## W2MoCrN4 (P-3m1)
PBEsol results
remark: doubtful
formation energy: -0.58 eV/atom

## rock-salt CNb
PBE results
formation energy: -0.62 eV/atom
experimental value: formation enthalpy = -0.6991 eV/atom (298 K)

## SnO (Cmc21)
LDA results
remark: doubtful: it relaxed to a cell whose proportions differ from the given one's by over 8%
formation energy: -1.40 eV/atom
experimental value: SnO (tetragonal, P4/nmm): formation enthalpy = -286 kJ/mol

## Bi4SSeTe4 (No. 12)
SevenNet-l3i5 (machine-learned potential) results
remark: doubtful: it includes the strain energy of another functional's geometry
formation energy: -0.29 eV/atom

## GeO4Si (No. 30)
r2SCAN results
formation energy: -2.32 eV/atom

## Cl2P2PtZr (No. 6)
PBE+D3(BJ) results
formation energy: -0.88 eV/atom

## Al2Ga6Se7Te (No. 156)
LDA results
remark: doubtful: it includes the strain energy of another functional's geometry
formation energy: -0.56 eV/atom

## As4Cd3Zn3 (No. 111)
PET-OMat-S (machine-learned potential) results
formation energy: 0.05 eV/atom

## 9R-BaGeO3
LDA results
remark: doubtful: it includes the strain energy of another functional's geometry
formation energy: -2.55 eV/atom

## Ge4Sn (No. 119)
PBEsol results
formation energy: 0.04 eV/atom

## GeNi2Ti (No. 59)
PBEsol results
formation energy: -0.53 eV/atom

## Hf3Se8Ti (No. 25)
PBE results
formation energy: -1.15 eV/atom